Computed values

When MgAl2Ge2 [P-3m1] is calculated with r2SCAN, the real permittivity ε′ at 633 nm is 29 and the imaginary part of the dielectric function at 633 nm is 7.1. We ran r2SCAN on Ca2IrZn7 [P-4m2] and found that its real permittivity ε′ at 633 nm is -13 and its imaginary part of the dielectric function at 633 nm is 12. When Pt3ZnB [R-3m] is calculated with r2SCAN, the real permittivity ε′ at 633 nm is 1.7 and the imaginary part of the dielectric function at 633 nm is 24. We ran r2SCAN on Y3PtAl3Ge2 [P-62m] and found that its real permittivity ε′ at 633 nm is 8.8 and its imaginary part of the dielectric function at 633 nm is 22.